According to rev-vdW-DF2, RhCl(PF3)2 adsorbed on Rh(111) precovered with 10.2 O per nm² (1.57 nm² cell) has a minimum Rh-Rh bond length between adsorbate and surface of 2.62 Å, a shortest Cl-Rh distance (adsorbate Cl, surface Rh) of 2.37 Å, a Rh–Cl bond distance in the adsorbate of 2.49 Å, a Rh–P bond distance in the adsorbate of 2.21 Å and a maximum F–P bond distance in the adsorbate of 1.57 Å.